| crystal | case | theory | remark | result |
|---|---|---|---|---|
| Ir(111) at a terrace loading of 8.8 F/nm² | etch step *IrF5 + *F → IrF6(g) (the Ir is an adatom, and takes F from the terrace), periodic surface cell, 1.02 nm² in area | r2SCAN+rVV10 | not checked against measurements | reaction energy (to the adsorbed product in its lowest form found) 0.65 eV |
| the reaction CH3CH2OH* → CH3CHOH* + H* on Ru(0001) precovered with 2.9 tmm per nm² | 1.02 nm² cell, tmm: trimethylenemethane | RPBE//rev-vdW-DF2 | not checked against measurements | reaction energy (each species adsorbed separately) 1.90 eV |
| the reaction Ta((CH3)3CN)(N(CH3)2)2(NH2)* → Ta((CH3)3CN)(N(CH3)2)2(NH)* + H* on N-terminated ε-TaN(10-11) | - | r2SCAN+rVV10//rev-vdW-DF2 | this method puts whole depositions too far uphill | reaction energy (each species adsorbed separately) -0.64 eV |
| surface reaction PtI2_ads → PtI_ads + I_ads on single-crystal Pt(111) | - | r2SCAN+rVV10//rev-vdW-DF2 | this method puts whole depositions too far uphill | reaction energy (each species adsorbed separately) -0.11 eV |
| oxygen transfer to the surface (MoOCl4* → MoCl4* + O*) on tetragonal MoSi2(112) with Si termination and an initial Si adatom density of 16.9 nm⁻² | slab area 1.24 × 10⁻¹⁴ cm² per cell | RPBE//rev-vdW-DF2 | this method puts whole depositions too far uphill; the surface itself rearranges; the layer rearranges into a lower form than its reference; the layer has a lower arrangement that the search missed | reaction energy (each species adsorbed separately) -1.35 eV |
| surface reaction CH2CH(CH2)O_ads → CH2CH(CH)O_ads + H_ads on single-crystal Rh(100) | - | RPBE//rev-vdW-DF2 | not checked against measurements | reaction energy (each species adsorbed separately) 0.20 eV |
| reaction Al(Me-amd)Cl2* → Al(Me-amd)Cl* + Cl* on Al-terminated NiAl(100) | Me-amd: N,N'-dimethylacetamidinate | r2SCAN+rVV10//rev-vdW-DF2 | this method puts whole depositions too far uphill | reaction energy (each species adsorbed separately) -0.07 eV |
| bond-breaking step H2O* → OH* + hydrogen adatom on molybdenum (110) with a preadsorbed CO density of 12.5 nm⁻² | slab area 1.12 × 10⁻¹⁴ cm² per cell | r2SCAN+rVV10//rev-vdW-DF2 | not checked against measurements | reaction energy (each species adsorbed separately) -1.25 eV |
| Si2H6 decomposition (Si2H6* → 2 SiH3*) on Co/Si-terminated CoSi(100) predosed with 3.4 CO per nm² | slab area 1.17 × 10⁻¹⁴ cm² per cell | r2SCAN+rVV10//rev-vdW-DF2 | not checked against measurements; it may split as it lands; the slab's lower magnetic state isn't used | reaction energy (each species adsorbed separately) -0.63 eV |
| hydroxylated anatase TiO2(001) (4.7 terminal OH nm⁻²) | reaction O-Ti(OiPr)3* → O-TiH(OiPr)2* + Me2C=O (β-hydride elimination; following O-H* + Ti(OiPr)4 → O-Ti(OiPr)3* + iPrOH; the grafted Ti is bonded to one O and one OH of the surface), slab model with a 1.28 nm² lateral cell | HSE06-D3(BJ)//r2SCAN+rVV10 | not checked against measurements | reaction energy (to the separated products) 2.63 eV; reaction energy (to the separated products, at the best site found) 2.17 eV; reaction energy (to the adsorbed products, before desorption) 2.02 eV; desorption energy of the gaseous product 0.61 eV |
| the reaction Cu(Me-amd)* → Cu* + Me-amd* on Al/Cu-terminated θ-CuAl2(101) | Me-amd: N,N'-dimethylacetamidinate | r2SCAN+rVV10//rev-vdW-DF2 | this method puts whole depositions too far uphill | reaction energy (each species adsorbed separately) 0.29 eV |
| reaction Co(acac)3* → Co(acac)2* + acac* on Al/Co-terminated CoAl(110) | acac: acetylacetonate | RPBE//rev-vdW-DF2 | this method puts whole depositions too far uphill; the program warned about an electronic state | reaction energy (each species adsorbed separately) -1.20 eV |
| Na2Si2O5 in non-crystalline form | reaction Si-O + HF → Si-F + H-O of one molecule with one Si-O bond, for cleavage of an individual 1.57 Å Si–O bond chosen for a low-lying transition state, target Si bearing 4 O, departing O shared by 1 Si and 3 Na at 94°, 99° and 127° to that bond | PBE0-D3(BJ) on r2SCAN+rVV10 geometries | the same calculation in r2SCAN+rVV10 missed its lab check on reaction energies; a learned potential made the glass; other bonds change too; the search is unsure in glasses with a metal; the attacked bond doesn't fully break | reaction energy (from the free gas and the empty glass, negative if favourable) -1.08 eV |
| SiO2(101) (α-cristobalite, 4.9 single silanols/nm²) | reaction O-AlEt(OH)* + H2O → O-Al(OH)2* + C2H6 (co-reactant's ligand exchange; following O-H* + AlEt3 → O-AlEt2* + C2H6 and then O-AlEt2* + H2O → O-AlEt(OH)* + C2H6; the grafted Al is bonded to one O and one OH of the surface), simulation box cross-sectional area: 1.63 nm2 | HSE06-D3(BJ)//r2SCAN+rVV10 | not checked against measurements | reaction energy (from the separated reactants to the separated products) -1.45 eV; reaction energy (from the separated reactants to the adsorbed products, before desorption) -1.74 eV; desorption energy of the gaseous product 0.29 eV |
| La2Si2O7 in non-crystalline form | reaction Si-O + HBr → Si-Br + H-O of one molecule with one Si-O bond, for cleavage of one typical Si–O bond of length 1.63 Å, Si center bound to 4 O, departing O bound to 1 Si and 2 La, angles at O of 103° and 134° to the bond | rev-vdW-DF2 on r2SCAN+rVV10 geometries | the same calculation in r2SCAN+rVV10 missed its lab check on reaction energies; a learned potential made the glass; other bonds change too; the search is unsure in glasses with a metal; the molecule splits at another bond first | reaction energy (from the free gas and the empty glass, negative if favourable) 0.92 eV |
| the reaction Ni(tmeda)Cl2* + SiCl3* → Ni(tmeda)Cl* + SiCl4* on Ni/Si-terminated NiSi(010) (axes b < a < c) | tmeda: tetramethylethylenediamine | r2SCAN+rVV10//rev-vdW-DF2 | this method puts whole depositions too far uphill | reaction energy (each species adsorbed separately) 0.64 eV |
| ScF3(100) at its fivefold site | ligand transfer F* + HI → I* + HF, which hands I to a top Sc atom (originally bonded to 5 F), 1.62 nm² cell | r2SCAN+rVV10 | not checked against measurements | reaction energy (from the separated reactants to the separated products) 0.00 eV; reaction energy (from the separated reactants to the adsorbed products, before desorption) -0.34 eV; desorption energy of the gaseous product 0.34 eV |
| Si(100)-(2×1):Cl with one Cl on each dimer atom | etch step Cl(g) → Cl (on its neighbour Si), with the surface's Si-Si parted (the first reaction of Cl• near the Si-Si dimer bond of (*O)(*Si)(*SiCl)SiCl; O inserted in one of its back bonds), periodic surface cell, 1.18 nm² in area | HSE06-D3(BJ)//r2SCAN+rVV10 with a CCSD(T) cluster correction | not checked against measurements; without the halogen atom's spin-orbit coupling | reaction energy (from the separated reactants to the product) -1.20 eV |
| hydroxylated HfO2(-111) of the monoclinic phase, with 2.3 terminal and 2.3 bridging OH groups per nm² | reaction O-H* + BH3 → O-BH2* + H2 (first ligand exchange), simulation box cross-sectional area: 1.31 nm2 | RPBE//r2SCAN+rVV10 | not checked against measurements; other bonds change too | reaction energy (from the separated reactants to the separated products) -1.76 eV; reaction energy (from the separated reactants to the adsorbed products, before desorption) -1.68 eV; desorption energy of the gaseous product -0.08 eV |
| Co(CO)3(NO)* dissociation into Co(CO)3* and NO* on the Co/Si-terminated CoSi2(110) surface | - | rev-vdW-DF2 | this method puts whole depositions too far uphill; a bond is so stretched that an adsorbate may be little more than its pieces; a ligand is bound by another atom than usual | reaction energy (each species adsorbed separately) -0.41 eV |
| the reaction SiH2I2* → SiHI2* + H* on Si-terminated tetragonal WSi2(112) precovered with 6.4 CH per nm² | 1.24 nm² cell | r2SCAN+rVV10//rev-vdW-DF2 | not checked against measurements; the surface itself rearranges; the layer rearranges into a higher form than its reference, and a lower one may exist | reaction energy (each species adsorbed separately) -0.86 eV |
| (2×1) Si0.5Ge0.5(100) with one chlorine atom chemisorbed on each atom of the surface dimers | etch step (*Si)2(*SiCl)GeCl + H(g) → (*Si)(*SiCl)GeHCl + *Si• (H• breaking the Ge-Si back bond, from the Ge side), initial bond lengths at the reacting Ge: Ge–Cl 2.16, Ge–Si 2.40, 2.41 and 2.46 Å, cleaved bond 2.41 Å, 1.22 nm² supercell | rev-vdW-DF2//r2SCAN+rVV10 | not checked against measurements; one random arrangement of the alloy | reaction energy (from the separated reactants to the product) -0.91 eV |
| organosilica glass (SiCOH) with equimolar CH3 and Si (model composition Si22C22O33H66) | reaction Si-CH3 + H2S → Si-SH + CH4 of one molecule with one Si-CH3 bond, one representative site, d(Si–C) = 1.85 Å, attacked Si bound to 3 O + 1 C, leaving C to 3 H + 1 Si, ∠Si–C–X = 110°, 111°, 112° | r2SCAN on r2SCAN+rVV10 geometries | the same calculation in r2SCAN+rVV10 missed its lab check on reaction energies; the glass is a bond-switching model | reaction energy (from the free gas and the empty glass, with the by-product removed to the gas, negative if favourable) -0.68 eV |
| reaction HfH(cyclo[CCHCHCHCH])Cl* → Hf(cyclo[CCHCHCHCH])Cl* + H* on Hf/N-terminated HfN(100) | - | optB88-vdW//rev-vdW-DF2 | this method puts whole depositions too far uphill | reaction energy (each species adsorbed separately) 0.66 eV |
| reaction AlH(N(CH3)2)* → Al(N(CH3)2)* + H* on Al/Cu-terminated η2-CuAl(001) (axes b < c < a) | - | RPBE//rev-vdW-DF2 | this method puts whole depositions too far uphill | reaction energy (each species adsorbed separately) 0.28 eV |
| GeS2 in non-crystalline form | reaction S-S + H2 → S-H + H-S of one molecule with one S-S bond, at one 2.06 Å bond picked for a low transition state, for a low product and as typical, with the attacked S bonded to 1 S and 1 Ge, and the leaving S to 1 S and 1 Ge at an angle of 101° to the bond | rev-vdW-DF2 on r2SCAN+rVV10 geometries | the same calculation in r2SCAN+rVV10 missed its lab check on reaction energies; a learned potential made the glass | reaction energy (from the free gas and the empty glass, negative if favourable) -0.93 eV |
| scission of surface-bound CHC into surface-bound CH and a carbon adatom on the Si/Ti termination of Ti5Si3(0001) | - | r2SCAN+rVV10//rev-vdW-DF2 | not checked against measurements; run without spin, with rev-vdW-DF2's change with spin added; the program warned about an electronic state; an adsorbed atom has sunk below the surface | reaction energy (each species adsorbed separately) -2.07 eV |
| AlN(10-10) terminated by Al–OH and N–H groups (one per surface Al and N, respectively) | reaction O-H* + TiCl4 → O-TiCl3* + HCl (first ligand exchange), simulation box cross-sectional area: 0.93 nm2 | RPBE//r2SCAN+rVV10 | not checked against measurements; other bonds change too | reaction energy (from the separated reactants to the separated products) 0.23 eV; reaction energy (from the separated reactants to the adsorbed products, before desorption) 0.30 eV; desorption energy of the gaseous product -0.07 eV |
| cleavage of Si3H8* into SiH3SiH2SiH2* + H* on a NbSi2(10-12) slab terminated by Si and pre-covered by 3.9 N(CH3)2 per nm² | slab area 1.53 × 10⁻¹⁴ cm² per cell | rev-vdW-DF2 | not checked against measurements; an adsorbed state may be short-lived; it may split as it lands; the layer rearranges into a higher form than its reference, and a lower one may exist; an adsorbate has partly split | reaction energy (each species adsorbed separately) -0.65 eV |
| Ge(110) surface with each topmost Ge atom bonded to one H atom | etch step F2(g) → F (on the site's neighbour Ge) + F (on the site's own Ge), with the surface's Ge-Ge (the named bond) parted (the first reaction of F2 near the Ge-Ge chain bond of (*Ge)(*GeH)2GeF), simulation box with 1.36 nm² in-plane area | r2SCAN+rVV10 | not checked against measurements | reaction energy (from the separated reactants to the product) -5.72 eV |
| pristine monoclinic WO3(001) | etch step *OH + *OH → *O + H2O(g) (H2O forming from OH and a neighbouring OH; once the site has reacted with 2 HF), periodic surface cell, 1.08 nm² in area | ωB97M-V//r2SCAN+rVV10 | not checked against measurements; the initial surface may have a lower form | reaction energy (to the separated products) 2.06 eV; reaction energy (to the adsorbed products, before desorption) -0.19 eV |
| reaction Al(CH3)3* → Al(CH3)2* + CH3* on Al-terminated RuAl(100) precovered with 6.5 CH3 per nm² | slab area 1.07 × 10⁻¹⁴ cm² per cell | r2SCAN+rVV10//rev-vdW-DF2 | this method puts whole depositions too far uphill; the layer rearranges into a higher form than its reference, and a lower one may exist; an adsorbed state may be short-lived | reaction energy (each species adsorbed separately) 0.51 eV |